First-principles data

the aqueous cleavage of the Si-O bond of Si(OH)3-OAl(OH)3⁻ (a cluster model of a silicate of Al) by F⁻, 3 further explicit waters, etchant at 1 mol/L, associative path | ωB97M-V/C-PCM//B3LYP-D4 (remark: this method missed its lab check; continuum solvation is poor at so high a charge; includes the metal's uptake of water; the metal may hold too few waters; forms with a further bridge, which can be much lower, were left out) | Gibbs energy of the first intermediate relative to the separated reactants (adduct, 25 °C) 55.9 kJ/mol | Gibbs energy of the second transition state relative to the separated reactants (H transfer, 25 °C) 86.3 kJ/mol | Gibbs energy of the second intermediate relative to the separated reactants (adduct, 25 °C) 64.8 kJ/mol | Gibbs energy of the third transition state relative to the separated reactants (Si-O breaks, 25 °C) 89.3 kJ/mol
In–P bond oxidation in In(OH)2(H2O)-PH2 (InP cluster model) by aqueous H2O2, stepwise oxidative pathway, 1 M etchant, 3 added explicit waters | ωB97M-V/SMD//B3LYP-D4 (remark: this method missed its lab check; includes the metal's uptake of water; the metal may hold too few waters) | Gibbs energy of the first intermediate relative to the separated reactants (with the bond whole and no new group other than water on the metal after the oxidant has split, 25 °C) -322.7 kJ/mol | Gibbs energy of the second transition state relative to the separated reactants (In-O forms, 25 °C) -307.7 kJ/mol | Gibbs energy of the second intermediate relative to the separated reactants (with the bond whole and a new group other than water on the metal after the oxidant has split, 25 °C) -323.3 kJ/mol | Gibbs energy of the third transition state relative to the separated reactants (In-O forms and 2 H transfers, 25 °C) -284.8 kJ/mol
the aqueous cleavage of the Si-O bond of SiF3-OSiH3 (a cluster model of SiO2) by HF2⁻, 1 further explicit water, etchant at 1 mol/L, associative path | r²SCAN-D4/SMD//B3LYP-D4 (remark: this method missed its lab check; with so few waters the separated reactants lie too high, so the etchant seems too reactive) | Gibbs energy of the first intermediate relative to the separated reactants (adduct, 25 °C) -24.6 kJ/mol | Gibbs energy of the second transition state relative to the separated reactants (Si-O forms, 25 °C) -2.4 kJ/mol | Gibbs energy of the second intermediate relative to the separated reactants (adduct, 25 °C) -13.7 kJ/mol | Gibbs energy of the third transition state relative to the separated reactants (Si-O breaks and 2 H transfers, 25 °C) 1.7 kJ/mol | Gibbs energy of the product complex relative to the separated reactants (25 °C) -35.9 kJ/mol
splitting of the silicon model compound Si(SiH3)2F-SiH3 at the Si-Si bond by the NH2O⁻ anion in water, 3 extra explicit H2O, [etchant] = 1 M, associative pathway | LC-ωPBE-D3(BJ)/SMD//B3LYP-D4 (remark: this method missed its lab check) | Gibbs energy of the first intermediate relative to the separated reactants (adduct, 25 °C) -18.7 kJ/mol | Gibbs energy of the second transition state relative to the separated reactants (Si-O forms, 25 °C) 11.7 kJ/mol | Gibbs energy of the second intermediate relative to the separated reactants (adduct, 25 °C) 7.1 kJ/mol | Gibbs energy of the third transition state relative to the separated reactants (Si-Si breaks, 25 °C) 44.2 kJ/mol | Gibbs energy of the third intermediate relative to the separated reactants (with the bond broken and a new group on the center, 25 °C) 9.5 kJ/mol | Gibbs energy of the fourth transition state relative to the separated reactants (H transfer, 25 °C) 8.3 kJ/mol
Si–Sn bond oxidation in SiH2(OH)-SnH3 (SiGeSn cluster model) by aqueous H2O2, stepwise oxidative pathway, 1 M etchant, 3 added explicit waters | r²SCAN-D4/SMD//B3LYP-D4 (remark: this method missed its lab check) | Gibbs energy of the first intermediate relative to the separated reactants (adduct, 25 °C) 56.4 kJ/mol | Gibbs energy of the second intermediate relative to the separated reactants (adduct, 25 °C) 34.0 kJ/mol | Gibbs energy of the third transition state relative to the separated reactants (Sn-O forms, Si-Sn breaks, O-O breaks and H transfer, 25 °C) 37.3 kJ/mol
Al–O bond cleavage in Al(OH)2(H2O)-OAl(OH)2(H2O) (Al2O3 cluster model) by HO2⁻ in aqueous solution with the anion's O–O bond left intact, extra explicit waters: 3, etchant: 1 M, path: new group binds to the metal first | ωB97M-V/SMD//B3LYP-D4 (remark: this method missed its lab check; includes the metal's uptake of water; the metal may hold too few waters; forms with a further bridge, which can be much lower, were left out) | Gibbs energy of the first intermediate relative to the separated reactants (with the bond whole and a new group other than water on the metal, 25 °C) -27.4 kJ/mol
F⁻ attack on a SiF3-OSiH3 cluster representing SiO2 with Si–O bond rupture in aqueous medium, 6 extra explicit H2O, [etchant] = 1 M, associative pathway | r²SCAN-D4/SMD//B3LYP-D4 (remark: this method missed its lab check) | Gibbs energy of the first intermediate relative to the separated reactants (adduct, 25 °C) -33.0 kJ/mol | Gibbs energy of the second transition state relative to the separated reactants (Si-O forms, 25 °C) -14.6 kJ/mol | Gibbs energy of the second intermediate relative to the separated reactants (adduct, 25 °C) -41.8 kJ/mol | Gibbs energy of the third intermediate relative to the separated reactants (adduct, 25 °C) -27.6 kJ/mol | Gibbs energy of the fourth intermediate relative to the separated reactants (adduct, 25 °C) -23.5 kJ/mol | Gibbs energy of the fifth transition state relative to the separated reactants (Si-O breaks, 25 °C) -11.7 kJ/mol